DFT results

## Cu4BiNa2O8 (Ibam)
r2SCANh results
net magnetic moment μ: 0.07 Bohr magnetons per atom

## Cd9Te7Se2 (P-4m2)
r2SCAN+rVV10 results
net magnetic moment μ: 0.00 Bohr magnetons per atom